First-principles data

BaCu4P2 [Cmmm] by r²SCAN → dNN(Cu–P) 2.27 angstrom, dNN(Ba–P) 3.40 angstrom